Computed values

band alignment (HSE06, as a correction to r²SCAN) run on LiNbO2 (P63/mmc), (11-20) surface, against: water finished: HSE06 driving force for photocatalytic H₂ evolution at pH 7 = 2.92 eV, HSE06 driving force for water oxidation at pH 7 = -1.72 eV, limiting margin by which the HSE06 band edges straddle the water redox potentials at pH 7 = -1.72 eV